Calculated properties

Task: estimate the rSCAN result for Fe6NiPt (P4/mmm, #123) (1/1 SL).
Answer: density of states within about 0.4 eV of the Fermi level 0.679 states/eV per atom, spin polarisation near the Fermi level -64.63 % and largest spin moment on one atom 2.969 μB

Q: What does PET-OMat-S (machine-learned potential) give for Co2Pt2CuNi (Pmn21) (2 + 2 superlattice)?
A: The volume is 12.8 Å³ per atom.